Task: estimate the LAK on r²SCAN geometries result for an O atom (bonded to 1 In, 1 Ga and 1 Zn; 2.90 Å from the defect) at an O vacancy (charge 0; the missing O was bonded to 3 In and 1 Zn; nearest metals Zn at 1.9 Å, In at 1.9 Å, In at 2.1 Å, In at 2.3 Å and Ga at 3.3 Å) in amorphous multicomponent oxide with In, Ga and Zn cations in a mole ratio of 2:1:3 (remark: such values missed their lab check; a learned potential made the glass).
Answer: ¹⁷O quadrupole coupling constant (C_Q) 4.43 MHz

Q: What does r2SCAN give for an O atom (bonded to 2 In and 1 Zn; to 2 In and 2 Zn without the defect; 3.76 Å from the defect) at interstitial H (charge +1; as a hydroxyl; nearest metals Zn at 2.3 Å, Zn at 2.4 Å, Ga at 2.8 Å, Zn at 3.1 Å and Ga at 3.2 Å) in amorphous multicomponent oxide with In, Ga and Zn cations in a mole ratio of 1:1:2 (remark: such values missed their lab check; a learned potential made the glass)?
A: The ¹⁷O quadrupole coupling constant (C_Q) is -2.50 MHz and the quadrupolar asymmetry parameter η$_Q$ is 0.78.

Q: What does LAK on r²SCAN geometries give for an O atom (bonded to 2 In and 2 Zn; 3.48 Å from the defect) at an O vacancy holding one H (charge +1; as H on metal; the missing O was bonded to 2 In and 2 Zn; nearest metals Zn at 2.0 Å, In at 2.1 Å, Zn at 2.1 Å, In at 2.5 Å and Zn at 2.9 Å) in amorphous In-Zn oxide (In:Zn = 1:2) (remark: such values missed their lab check; a learned potential made the glass; the sign means little, as η is near 1)?
A: The ¹⁷O quadrupole coupling constant (C_Q) is -1.87 MHz.

Task: estimate the LAK on r²SCAN geometries result for an O atom (neighbours In at 2.08 Å (which has 4 O), In at 2.10 Å (5 O), In at 2.17 Å (6 O); 2.49 Å from the defect) at interstitial H (charge -1; as H on metal; nearest metals In at 1.8 Å, In at 1.9 Å, In at 2.1 Å, Zn at 3.1 Å and In at 3.4 Å) in amorphous In-Zn oxide (In:Zn = 5:1) (remark: such values missed their lab check; a learned potential made the glass; the structure isn't a minimum in HSE06; usually not the lowest form at this charge).
Answer: ¹⁷O quadrupole coupling constant (C_Q) 5.04 MHz and quadrupolar asymmetry parameter η$_Q$ 0.35

Q: What does LAK on r²SCAN geometries give for an O atom (bonded to 1 In and 2 Ga; 3.66 Å from the defect) at an O vacancy (charge +2; the missing O was bonded to 3 Ga; nearest metals Ga at 1.8 Å, Ga at 2.0 Å, Ga at 2.3 Å, Ga at 2.5 Å and Ga at 3.2 Å) in amorphous oxide of In and Ga in the atomic ratio 1:5 (remark: such values missed their lab check; a learned potential made the glass; includes a lasting rearrangement of the glass)?
A: The ¹⁷O quadrupole coupling constant (C_Q) is 5.07 MHz.

Task: estimate the HSE06 on r²SCAN geometries result for an O atom (bonded to 3 Ga; 3.13 Å from the defect) at interstitial H (charge +1; as a hydroxyl; nearest metals Ga at 2.4 Å, Ga at 2.4 Å, Ga at 2.8 Å, Ga at 3.0 Å and Ga at 3.3 Å) in amorphous form of Ga$_2$O$_3$ (remark: such values missed their lab check; a learned potential made the glass).
Answer: ¹⁷O quadrupole coupling constant (C_Q) 5.96 MHz

Task: estimate the HSE06 on r²SCAN geometries result for an O atom (bonded to 1 In and 2 Ga; 3.97 Å from the defect) at interstitial H (charge -1; as H on metal; nearest metals Ga at 1.6 Å, In at 2.5 Å, Ga at 2.7 Å, Ga at 2.8 Å and In at 3.5 Å) in amorphous oxide of In and Ga in the atomic ratio 1:2 (remark: such values missed their lab check; a learned potential made the glass; usually not the lowest form at this charge; includes a lasting rearrangement of the glass).
Answer: ¹⁷O quadrupole coupling constant (C_Q) 3.12 MHz

Q: What does HSE06 on r²SCAN geometries give for an O atom (bonded to 1 In, 1 Ga and 1 Zn; 2.57 Å from the defect) at an O vacancy holding one H (charge -1; as H on metal; the missing O was bonded to 2 In and 2 Zn; nearest metals In at 1.7 Å, Zn at 1.9 Å, In at 2.1 Å, Zn at 2.4 Å and Ga at 3.4 Å) in a-InGaZnO$_4$ (cooling rate 3 K/ps) (remark: such values missed their lab check; a learned potential made the glass; it may ionize in a larger cell; metals trap two of the electrons, and in HSE06 such forms are almost never as stable as charge +1)?
A: The ¹⁷O quadrupole coupling constant (C_Q) is 4.66 MHz.

Task: estimate the LAK on r²SCAN geometries result for an O atom (bonded to 1 Ga and 2 Zn at 1.80 to 1.94 Å) in amorphous oxide of Ga and Zn in the atomic ratio 1:1 (defect-free, quenched sample 6) (remark: such values missed their lab check; a learned potential made the glass; the sign means little, as η is near 1).
Answer: ¹⁷O quadrupole coupling constant (C_Q) 3.63 MHz

Q: What does HSE06 on r²SCAN geometries give for an O atom (bonded to 2 In and 2 Zn; 3.41 Å from the defect) at an O vacancy (charge +2; the missing O was bonded to 1 In and 2 Zn; nearest metals In at 2.2 Å, Zn at 2.7 Å, Zn at 2.8 Å, Zn at 2.8 Å and Zn at 3.0 Å) in amorphous multicomponent oxide with In, Ga and Zn cations in a mole ratio of 5:1:6 (remark: such values missed their lab check; a learned potential made the glass; includes a lasting rearrangement of the glass)?
A: The ¹⁷O quadrupole coupling constant (C_Q) is -3.67 MHz.

Q: What does r2SCAN give for an O atom (bonded to 1 Ga and 3 Zn; 2.62 Å from the defect) at interstitial H (charge +1; as a hydroxyl; nearest metals Zn at 2.4 Å, Ga at 2.4 Å, In at 2.4 Å, In at 2.5 Å and Zn at 2.6 Å) in amorphous multicomponent oxide with In, Ga and Zn cations in a mole ratio of 5:1:3 (remark: such values missed their lab check; a learned potential made the glass; the sign means little, as η is near 1)?
A: The ¹⁷O quadrupole coupling constant (C_Q) is 2.80 MHz and the quadrupolar asymmetry parameter η$_Q$ is 0.90.

Task: estimate the LAK on r²SCAN geometries result for an O atom (bonded to 3 Ga; 3.88 Å from the defect) at an O vacancy holding two H (charge 0; as two H on metals; the missing O was bonded to 1 In, 1 Ga and 1 Zn; nearest metals Ga at 1.7 Å, Zn at 2.1 Å, In at 2.3 Å, Ga at 3.3 Å and Ga at 3.7 Å) in amorphous In-Ga-Zn oxide (In:Ga:Zn = 1:4:1) (remark: such values missed their lab check; a learned potential made the glass).
Answer: ¹⁷O quadrupole coupling constant (C_Q) 4.48 MHz

Task: estimate the LAK on r²SCAN geometries result for an O atom (bonded to 2 Ga and 1 Zn; 2.99 Å from the defect) at an O vacancy holding one H (charge +1; as H on metal; the missing O was bonded to 2 Ga and 1 Zn; nearest metals Ga at 1.7 Å, Zn at 3.0 Å, Ga at 3.0 Å, Ga at 3.2 Å and Ga at 3.5 Å) in amorphous Ga-Zn oxide (Ga:Zn = 2:1) (remark: such values missed their lab check; a learned potential made the glass; includes a lasting rearrangement of the glass).
Answer: ¹⁷O quadrupole coupling constant (C_Q) 5.51 MHz

Task: estimate the LAK on r²SCAN geometries result for an O atom (bonded to 1 In, 1 Ga and 1 Zn at 1.91 to 2.13 Å) in amorphous multicomponent oxide with In, Ga and Zn cations in a mole ratio of 2:3:1 (defect-free, quenched sample 3) (remark: such values missed their lab check; a learned potential made the glass).
Answer: ¹⁷O quadrupole coupling constant (C_Q) 4.00 MHz

Task: estimate the r²SCAN with semicore states result for an O atom (bonded to 3 Ga at 1.88 to 1.96 Å) in amorphous multicomponent oxide with In, Ga and Zn cations in a mole ratio of 3:2:1 (defect-free, quenched sample 6) (remark: such values missed their lab check; a learned potential made the glass).
Answer: ¹⁷O quadrupole coupling constant (C_Q) 6.13 MHz

Q: What does r2SCAN give for an O atom (bonded to 1 In, 1 Ga and 2 Zn; 3.49 Å from the defect) at interstitial H (charge +1; as a hydroxyl; nearest metals Zn at 2.2 Å, Zn at 2.4 Å, Ga at 2.4 Å, In at 2.7 Å and Zn at 2.8 Å) in amorphous multicomponent oxide with In, Ga and Zn cations in a mole ratio of 1:3:6 (remark: such values missed their lab check; a learned potential made the glass)?
A: The ¹⁷O quadrupole coupling constant (C_Q) is 2.72 MHz and the quadrupolar asymmetry parameter η$_Q$ is 0.68.

Task: estimate the LAK on r²SCAN geometries result for an O atom (bonded to 3 In; 3.66 Å from the defect) at an O vacancy (charge 0; the missing O was bonded to 3 In; nearest metals In at 1.9 Å, In at 2.0 Å, In at 2.3 Å, In at 2.5 Å and In at 3.4 Å) in amorphous form of In$_2$O$_3$ (remark: such values missed their lab check; a learned potential made the glass; it may ionize in a larger cell; includes a lasting rearrangement of the glass).
Answer: ¹⁷O quadrupole coupling constant (C_Q) 2.39 MHz

Task: estimate the HSE06 on r²SCAN geometries result for an O atom (bonded to 3 Ga; 2.35 Å from the defect) at interstitial H (charge -1; as a hydroxyl; nearest metals Ga at 2.4 Å, Ga at 2.5 Å, Ga at 2.6 Å, Ga at 3.1 Å and Ga at 3.2 Å) in amorphous oxide of Ga and Zn in the atomic ratio 5:1 (remark: such values missed their lab check; a learned potential made the glass; metals trap two of the electrons; includes a lasting rearrangement of the glass).
Answer: ¹⁷O quadrupole coupling constant (C_Q) 6.00 MHz

Task: estimate the HSE06 on r²SCAN geometries result for an O atom (bonded to 1 In and 2 Ga; 3.08 Å from the defect) at an O vacancy holding one H (charge -1; as H on metal; the missing O was bonded to 1 In, 1 Ga and 1 Zn; nearest metals Ga at 1.6 Å, Zn at 1.7 Å, In at 2.5 Å, Zn at 3.2 Å and Ga at 3.2 Å) in amorphous In-Ga-Zn oxide (In:Ga:Zn = 1:2:1) (remark: such values missed their lab check; a learned potential made the glass; metals trap two of the electrons, and in HSE06 such forms are almost never as stable as charge +1).
Answer: ¹⁷O quadrupole coupling constant (C_Q) 6.16 MHz

Task: estimate the LAK on r²SCAN geometries result for an O atom (bonded to 1 In and 3 Zn; 2.84 Å from the defect) at interstitial H (charge -1; as a hydroxyl; nearest metals Zn at 2.5 Å, Zn at 2.6 Å, Zn at 2.6 Å, Zn at 2.7 Å and In at 2.7 Å) in amorphous oxide of In and Zn in the atomic ratio 1:5 (remark: such values missed their lab check; a learned potential made the glass; it may ionize in a larger cell; metals trap two of the electrons, and in HSE06 such forms are almost never as stable as charge +1; includes a lasting rearrangement of the glass).
Answer: ¹⁷O quadrupole coupling constant (C_Q) 2.42 MHz

Q: What does r2SCAN give for an O atom (bonded to 3 In and 1 Zn; 3.57 Å from the defect) (the higher in coupling of 2 such) at an O vacancy (charge +2; the missing O was bonded to 3 In; nearest metals In at 2.0 Å, In at 2.5 Å, In at 3.4 Å, In at 3.5 Å and In at 3.7 Å) in amorphous oxide of In and Zn in the atomic ratio 2:1 (remark: such values missed their lab check; a learned potential made the glass)?
A: The ¹⁷O quadrupole coupling constant (C_Q) is 3.53 MHz and the quadrupolar asymmetry parameter η$_Q$ is 0.45.

Task: estimate the LAK on r²SCAN geometries result for an O atom (bonded to 2 In and 2 Ga; to 2 In and 1 Ga without the defect; 2.73 Å from the defect) at interstitial H (charge -1; as H on metal; nearest metals Ga at 1.8 Å, In at 2.1 Å, In at 2.3 Å, In at 3.0 Å and Ga at 3.3 Å) in amorphous oxide of In and Ga in the atomic ratio 1:1 (remark: such values missed their lab check; a learned potential made the glass; usually not the lowest form at this charge).
Answer: ¹⁷O quadrupole coupling constant (C_Q) 4.44 MHz

Task: estimate the r2SCAN result for an O atom (bonded to 1 Ga and 3 Zn; 3.99 Å from the defect) at an O vacancy (charge 0; the missing O was bonded to 3 Ga; nearest metals Ga at 1.4 Å, Ga at 1.7 Å, Ga at 2.4 Å, Zn at 3.4 Å and Zn at 3.7 Å) in amorphous oxide of Ga and Zn in the atomic ratio 1:2 (remark: such values missed their lab check; a learned potential made the glass; includes a lasting rearrangement of the glass).
Answer: ¹⁷O quadrupole coupling constant (C_Q) -3.08 MHz and quadrupolar asymmetry parameter η$_Q$ 0.56